Relaxed structures from a DFT study of the N vacancy at the perfect screw dislocation in BN (F-43m)

They can include metastable forms and reference structures, such as a clean host or a free molecule. Learned potentials proposed many of the starting structures, and made any amorphous part.

The defect in the dipole's cell (B288N287, charge -3), relaxed in r2SCAN:
575
Lattice="13.5706 -12.5353 1.2763 13.1723 12.5353 -1.2763 0 0 10.2107" pbc="T T T"
N 7.884 6 -0.611
B 9.372 6.503 -0.482
N 9.373 8.057 -0.456
N 10.878 3.888 -0.361
N 16.785 6.028 -0.355
B 18.268 6.561 -0.428
N 15.319 3.929 -0.277
B 12.35 4.417 -0.316
B 16.791 4.465 -0.329
N 12.345 5.984 -0.336
B 13.819 6.519 -0.309
N 13.81 8.083 -0.28
B 10.849 8.581 -0.336
B 15.283 8.623 -0.27
N 13.877 1.821 -0.163
B 15.334 2.362 -0.196
N 10.845 10.136 -0.245
N 15.259 10.187 -0.189
B 12.298 10.678 -0.16
B 9.506 0.187 0.002
B 13.915 0.25 -0.026
B 25.068 0.227 0.041
B 2.745 0.28 0.036
N 11.056 -2.408 0.247
N 8.156 -0.385 0.247
N 2.71 1.849 0.173
B 7.052 0.388 0.278
B 4.176 2.389 0.26
N 4.164 3.953 0.339
B 19.952 -3.892 0.507
N 19.95 -2.325 0.455
B 8.086 -1.851 0.501
N 7.137 1.869 0.494
B 21.995 2.317 0.506
N 22.013 3.891 0.523
B 5.646 4.478 0.455
B 7.132 6.545 0.596
B 6.581 -3.885 0.779
N 6.584 -2.336 0.825
B 21.439 -1.84 0.787
N 20.528 1.825 0.777
B 8.651 2.324 0.785
N 8.64 3.902 0.751
B 19.015 4.479 0.817
N 10.12 5.978 0.839
N 19.014 6.034 0.797
N 5.089 -4.416 0.874
N 17.535 3.951 0.932
B 10.124 4.412 0.857
B 11.598 6.501 0.919
B 16.04 6.545 0.944
B 17.546 2.385 1.023
N 13.102 3.905 0.993
B 14.571 4.441 0.99
N 14.564 6.007 0.966
N 11.594 8.062 0.95
N 16.029 8.107 0.972
B 13.063 8.597 1.008
B 3.553 -1.801 1.101
N 11.664 1.797 1.069
N 16.081 1.848 1.101
B 13.117 2.335 1.072
N 13.046 10.16 1.091
B 14.502 10.703 1.131
N 19.037 -0.255 1.24
B 16.109 0.278 1.242
N 10.305 -0.323 1.325
N 14.666 -0.266 1.288
N 25.838 -0.291 1.258
N 3.488 -0.234 1.266
B 11.716 0.218 1.256
B 22.88 0.199 1.325
B 0.54 0.252 1.302
B 14.704 -1.833 1.423
B 4.942 0.319 1.379
B 20.483 0.292 1.395
N 11.854 -10.741 1.484
B 13.318 -10.2 1.48
B 13.266 -3.941 1.546
N 13.254 -2.379 1.463
N 17.674 -2.337 1.534
B 10.299 -1.88 1.522
N 4.915 1.881 1.532
N 13.301 -8.634 1.558
B 14.774 -8.096 1.561
N 14.766 -6.532 1.586
B 11.801 -6.038 1.633
B 16.241 -5.994 1.608
N 11.801 -4.482 1.602
N 16.23 -4.432 1.582
B 17.704 -3.895 1.621
B 19.132 -1.787 1.552
N 22.788 1.758 1.611
B 10.324 -8.128 1.694
N 10.324 -6.568 1.711
N 19.213 -6.497 1.748
N 8.854 -2.424 1.701
B 6.403 2.409 1.723
B 8.835 -3.941 1.78
N 6.386 3.969 1.768
N 20.702 -4.431 1.864
B 21.256 4.447 1.882
B 7.883 4.451 1.941
N 7.884 6.013 1.938
B 7.332 -5.989 1.957
N 7.335 -4.438 1.966
B 22.19 -3.927 2.042
N 19.762 3.961 2.038
N 22.194 -2.375 2.104
B 19.772 2.414 2.108
B 9.371 6.515 2.066
B 18.267 6.562 2.124
N 9.372 8.07 2.091
B 4.338 -3.886 2.212
N 9.426 1.791 2.199
N 10.878 3.893 2.19
B 12.349 4.418 2.237
B 16.791 4.466 2.221
N 12.344 5.986 2.216
N 16.784 6.028 2.197
B 13.817 6.519 2.243
B 10.846 8.587 2.215
N 4.308 -2.325 2.3
B 23.662 -1.868 2.308
B 5.78 -1.743 2.309
N 18.292 1.87 2.288
B 10.885 2.312 2.267
N 15.318 3.929 2.275
N 13.807 8.082 2.273
B 15.278 8.62 2.282
N 10.842 10.14 2.306
N 13.874 1.821 2.39
B 15.332 2.362 2.355
N 15.249 10.183 2.365
B 12.295 10.68 2.392
N 1.285 -0.265 2.537
N 23.655 -0.32 2.497
B 9.477 0.179 2.529
B 13.912 0.25 2.527
B 18.3 0.287 2.478
N 12.479 -0.295 2.575
N 5.665 -0.203 2.583
N 16.848 -0.239 2.555
B 25.082 0.226 2.578
B 2.733 0.279 2.587
N 14.071 -10.714 2.714
B 15.535 -10.173 2.749
N 15.457 -2.352 2.742
B 12.5 -1.86 2.717
B 16.912 -1.805 2.731
N 2.705 1.85 2.725
B 11.089 -10.227 2.834
N 15.518 -8.606 2.827
N 14.014 -4.457 2.834
B 15.481 -3.915 2.825
N 11.056 -2.407 2.8
N 8.171 -0.384 2.756
B 4.176 2.389 2.812
N 11.075 -8.655 2.911
B 12.552 -8.12 2.867
B 16.994 -8.069 2.881
N 12.547 -6.557 2.888
N 16.986 -6.505 2.906
B 14.021 -6.018 2.862
B 11.053 -3.956 2.891
N 4.162 3.957 2.892
B 9.577 -6.03 3.034
B 18.467 -5.971 2.979
N 9.583 -4.489 3.007
N 18.459 -4.411 2.955
N 19.943 -2.325 2.997
N 7.142 1.963 3.018
B 5.644 4.488 3.005
B 19.947 -3.876 3.056
B 8.098 -1.806 3.06
B 20.508 0.402 3.106
B 21.998 2.355 3.076
N 22.021 3.912 3.073
B 7.13 6.552 3.148
N 8.087 -6.533 3.162
B 7.074 0.434 3.217
B 6.578 -3.874 3.335
N 20.523 1.933 3.325
B 8.629 2.354 3.304
N 8.645 3.924 3.3
N 5.086 -4.416 3.427
N 6.569 -2.324 3.398
B 21.467 -1.806 3.359
B 10.123 4.42 3.407
B 19.016 4.478 3.368
N 10.122 5.986 3.391
N 19.014 6.032 3.352
N 13.1 3.904 3.545
N 17.535 3.951 3.482
B 14.569 4.44 3.542
N 14.562 6.005 3.519
B 11.597 6.504 3.471
B 16.037 6.542 3.497
N 11.593 8.065 3.504
N 16.024 8.101 3.525
N 11.657 1.796 3.62
B 13.112 2.334 3.624
B 17.548 2.387 3.561
B 13.06 8.598 3.562
N 13.043 10.161 3.646
B 3.537 -1.806 3.652
N 21.554 -0.393 3.668
N 16.081 1.849 3.651
B 14.499 10.703 3.685
N 14.667 -0.265 3.844
N 25.837 -0.291 3.811
N 3.458 -0.24 3.819
N 19.055 -0.202 3.778
B 11.709 0.216 3.81
B 16.111 0.279 3.791
N 10.308 -0.329 3.885
B 22.846 0.192 3.89
B 0.537 0.251 3.857
B 4.913 0.287 3.896
N 11.855 -10.74 4.035
B 13.317 -10.199 4.033
N 13.255 -2.378 4.017
B 14.705 -1.832 3.976
N 13.302 -8.633 4.11
B 14.775 -8.094 4.114
N 14.767 -6.53 4.138
N 16.233 -4.427 4.134
B 13.267 -3.939 4.099
N 17.683 -2.322 4.084
B 10.296 -1.878 4.076
B 19.146 -1.741 4.073
N 4.908 1.878 4.08
B 10.328 -8.119 4.247
B 11.802 -6.034 4.186
B 16.242 -5.99 4.16
N 11.802 -4.479 4.156
B 17.71 -3.885 4.171
N 22.797 1.79 4.18
N 10.327 -6.562 4.264
N 19.211 -6.49 4.3
B 8.835 -3.941 4.331
N 8.853 -2.435 4.261
B 6.396 2.432 4.254
N 6.38 3.985 4.325
N 20.704 -4.43 4.418
B 21.255 4.449 4.437
B 7.331 -5.988 4.508
N 7.332 -4.439 4.519
B 7.879 4.454 4.491
N 7.884 6.013 4.493
B 22.2 -3.937 4.607
B 19.772 2.396 4.64
N 19.763 3.954 4.599
B 9.372 6.51 4.624
N 22.219 -2.418 4.69
N 9.414 1.778 4.749
N 10.873 3.889 4.742
N 16.783 6.025 4.75
B 18.266 6.557 4.677
N 9.376 8.057 4.654
B 4.33 -3.896 4.763
B 5.759 -1.783 4.845
N 18.29 1.878 4.837
B 10.873 2.306 4.816
N 15.317 3.928 4.827
B 12.346 4.416 4.789
B 16.791 4.464 4.772
N 12.342 5.984 4.769
B 13.816 6.518 4.796
N 13.807 8.082 4.827
B 10.848 8.583 4.772
B 15.277 8.619 4.836
N 4.292 -2.341 4.851
B 23.665 -1.875 4.871
B 7.014 0.347 4.93
N 13.874 1.821 4.942
B 15.332 2.362 4.905
N 10.847 10.136 4.868
N 15.25 10.183 4.92
B 12.296 10.679 4.95
B 18.319 0.322 4.986
N 1.282 -0.266 5.097
N 5.61 -0.252 5.13
N 12.48 -0.296 5.131
N 23.671 -0.317 5.073
N 16.869 -0.233 5.109
B 9.461 0.161 5.086
B 13.913 0.25 5.081
B 25.084 0.224 5.137
B 2.732 0.276 5.139
N 14.07 -10.714 5.267
B 15.534 -10.174 5.3
N 15.465 -2.348 5.296
B 12.501 -1.859 5.271
B 16.923 -1.798 5.279
N 2.704 1.848 5.278
B 11.087 -10.218 5.392
N 15.518 -8.605 5.38
B 12.554 -8.116 5.42
B 16.993 -8.068 5.432
N 12.55 -6.554 5.441
B 14.023 -6.016 5.414
N 14.016 -4.454 5.387
B 11.054 -3.955 5.445
B 15.485 -3.912 5.377
N 11.056 -2.408 5.358
N 8.156 -0.407 5.388
B 4.173 2.385 5.352
N 4.161 3.955 5.445
N 11.08 -8.647 5.465
N 16.986 -6.503 5.459
B 18.467 -5.97 5.531
N 18.461 -4.409 5.509
B 9.577 -6.03 5.588
N 9.582 -4.49 5.564
B 19.949 -3.881 5.607
N 19.956 -2.331 5.565
B 8.087 -1.828 5.616
N 7.116 1.894 5.566
B 22.02 2.33 5.595
N 22.013 3.898 5.625
B 5.641 4.486 5.557
N 8.086 -6.534 5.716
B 7.131 6.546 5.703
B 8.599 2.321 5.839
B 6.576 -3.888 5.884
N 6.56 -2.34 5.949
B 21.45 -1.847 5.9
N 20.508 1.866 5.869
N 8.636 3.903 5.851
B 19.016 4.474 5.919
N 10.119 5.976 5.947
N 19.014 6.028 5.906
N 5.083 -4.422 5.979
N 17.535 3.949 6.036
B 10.118 4.407 5.959
B 11.596 6.499 6.025
B 16.039 6.541 6.049
B 20.418 0.392 6.104
B 17.543 2.39 6.114
N 13.1 3.903 6.098
B 14.57 4.439 6.094
N 14.563 6.005 6.072
N 11.594 8.061 6.06
N 16.028 8.104 6.078
B 13.062 8.597 6.116
B 3.54 -1.809 6.203
N 21.521 -0.38 6.173
N 11.657 1.792 6.173
N 16.083 1.849 6.203
B 13.112 2.332 6.175
N 13.045 10.161 6.203
B 14.502 10.703 6.24
B 16.118 0.282 6.341
N 10.299 -0.334 6.444
N 14.674 -0.264 6.396
N 25.84 -0.29 6.371
N 3.474 -0.241 6.378
N 19.069 -0.206 6.369
B 11.709 0.215 6.361
B 22.87 0.197 6.402
B 0.538 0.251 6.413
B 4.936 0.288 6.426
B 14.71 -1.831 6.529
N 11.86 -10.736 6.59
B 13.319 -10.198 6.586
N 13.258 -2.378 6.571
N 17.691 -2.322 6.641
B 10.299 -1.881 6.63
N 4.907 1.87 6.627
N 13.304 -8.631 6.664
B 14.775 -8.094 6.666
N 14.768 -6.529 6.691
B 11.803 -6.036 6.739
B 16.243 -5.99 6.713
N 11.803 -4.48 6.71
N 16.235 -4.426 6.688
B 13.269 -3.939 6.652
B 17.712 -3.888 6.725
B 19.158 -1.779 6.657
N 22.799 1.781 6.72
B 10.327 -8.123 6.799
N 10.325 -6.565 6.817
N 8.845 -2.434 6.821
B 6.377 2.393 6.771
N 19.211 -6.493 6.858
B 8.834 -3.949 6.885
N 6.385 3.954 6.879
N 20.704 -4.435 6.976
B 7.879 4.436 7.042
B 21.258 4.439 6.987
N 7.884 6.001 7.047
B 7.332 -5.995 7.061
N 7.332 -4.446 7.072
B 22.198 -3.942 7.164
N 22.209 -2.412 7.247
B 19.746 2.403 7.217
N 19.763 3.944 7.152
B 9.371 6.502 7.177
B 18.268 6.555 7.23
N 9.374 8.056 7.208
B 4.337 -3.895 7.315
N 9.431 1.768 7.321
N 10.875 3.885 7.296
B 12.348 4.415 7.341
B 16.791 4.464 7.327
N 12.344 5.982 7.322
N 16.785 6.025 7.303
B 13.818 6.518 7.349
B 10.847 8.58 7.326
N 4.31 -2.33 7.4
B 23.662 -1.875 7.425
B 5.794 -1.794 7.363
N 18.283 1.875 7.398
B 10.883 2.306 7.371
N 15.319 3.928 7.381
N 13.81 8.082 7.379
B 15.283 8.621 7.388
N 10.84 10.139 7.422
N 13.876 1.82 7.495
B 15.333 2.361 7.46
N 15.26 10.186 7.471
B 12.294 10.678 7.504
N 23.65 -0.318 7.624
B 9.499 0.188 7.644
B 13.916 0.25 7.633
B 18.3 0.319 7.579
N 1.287 -0.265 7.652
N 12.48 -0.295 7.683
N 5.694 -0.214 7.654
N 16.87 -0.235 7.666
B 25.076 0.225 7.689
B 2.74 0.277 7.691
N 14.072 -10.714 7.822
N 15.467 -2.349 7.849
B 12.503 -1.86 7.823
B 16.925 -1.803 7.837
N 2.707 1.847 7.831
B 11.092 -10.219 7.94
B 15.534 -10.174 7.852
N 15.519 -8.606 7.933
N 14.017 -4.455 7.939
B 15.486 -3.913 7.93
N 11.056 -2.408 7.91
N 8.152 -0.391 7.897
B 7.049 0.383 7.869
B 4.173 2.385 7.904
N 11.08 -8.65 8.017
B 12.555 -8.117 7.972
B 16.993 -8.07 7.984
N 12.55 -6.555 7.994
N 16.986 -6.505 8.012
B 14.023 -6.017 7.967
B 11.054 -3.958 7.998
N 4.163 3.95 7.997
B 9.577 -6.034 8.141
B 18.467 -5.974 8.086
N 9.581 -4.492 8.117
N 18.461 -4.412 8.064
N 19.949 -2.333 8.12
B 8.09 -1.858 8.144
N 7.134 1.863 8.143
B 22.018 2.327 8.149
B 5.644 4.472 8.108
B 19.948 -3.89 8.163
N 22.013 3.892 8.177
N 8.086 -6.542 8.268
B 7.131 6.537 8.256
B 6.58 -3.894 8.434
N 20.506 1.859 8.424
B 8.644 2.32 8.428
N 8.64 3.894 8.409
N 5.088 -4.421 8.532
N 6.574 -2.34 8.484
B 21.447 -1.85 8.465
B 10.123 4.407 8.513
B 19.016 4.468 8.48
N 10.12 5.974 8.499
N 19.015 6.025 8.459
N 17.536 3.947 8.592
B 14.571 4.44 8.648
N 14.564 6.006 8.624
B 11.598 6.498 8.577
B 16.041 6.543 8.603
N 11.595 8.06 8.61
N 16.031 8.106 8.63
B 20.409 0.394 8.728
N 11.663 1.794 8.729
B 13.117 2.333 8.73
B 17.542 2.387 8.682
N 13.101 3.904 8.651
B 13.064 8.597 8.667
B 3.555 -1.807 8.754
N 21.512 -0.385 8.77
N 16.083 1.848 8.759
N 13.049 10.161 8.751
B 14.508 10.704 8.79
N 14.672 -0.265 8.948
N 25.826 -0.291 8.927
N 3.495 -0.238 8.924
N 19.062 -0.208 8.928
B 11.714 0.218 8.915
B 16.116 0.28 8.902
N 10.294 -0.327 8.993
B 22.855 0.201 8.962
B 0.536 0.252 8.967
B 4.937 0.313 9.001
N 11.858 -10.738 9.142
B 13.319 -10.199 9.138
N 13.257 -2.379 9.122
B 14.709 -1.833 9.082
N 13.303 -8.633 9.216
B 14.775 -8.095 9.219
N 14.767 -6.53 9.244
N 16.234 -4.428 9.241
B 13.268 -3.94 9.204
N 17.689 -2.324 9.196
B 10.3 -1.882 9.181
B 19.155 -1.781 9.221
N 4.913 1.874 9.185
B 11.803 -6.038 9.292
B 16.243 -5.992 9.266
N 11.802 -4.482 9.261
B 17.711 -3.891 9.28
N 22.798 1.777 9.267
B 10.327 -8.126 9.352
N 10.324 -6.568 9.369
N 19.213 -6.503 9.41
B 8.833 -3.948 9.437
N 8.844 -2.422 9.363
B 6.381 2.399 9.359
N 6.391 3.948 9.432
N 20.704 -4.439 9.528
B 21.255 4.435 9.545
B 7.333 -5.997 9.614
N 7.335 -4.446 9.622
B 7.885 4.436 9.601
B 22.196 -3.948 9.718
N 19.765 3.936 9.709
N 22.198 -2.405 9.801
B 19.755 2.377 9.8
B 4.34 -3.892 9.869
B 5.795 -1.786 9.931
N 9.431 1.778 9.873
B 10.891 2.31 9.927
N 4.317 -2.327 9.954
B 23.656 -1.878 9.98
N 18.287 1.866 9.959
N 1.293 -0.264 10.198
N 12.48 -0.295 10.232
N 23.606 -0.318 10.196
N 5.699 -0.21 10.216
N 16.862 -0.239 10.219
B 18.314 0.292 10.158
N 14.071 -10.715 10.375
B 15.535 -10.174 10.406
N 15.461 -2.352 10.4
B 12.502 -1.861 10.374
B 16.916 -1.807 10.392
B 11.088 -10.221 10.491
N 15.519 -8.607 10.486
B 12.553 -8.119 10.525
B 16.993 -8.071 10.538
N 12.548 -6.557 10.546
B 14.022 -6.019 10.52
N 14.015 -4.457 10.492
B 11.054 -3.959 10.549
B 15.482 -3.916 10.483
N 11.078 -8.652 10.569
N 16.986 -6.507 10.564
B 18.468 -5.977 10.638
N 18.461 -4.413 10.615
B 9.576 -6.034 10.693
N 9.581 -4.49 10.666
N 8.086 -6.542 10.821
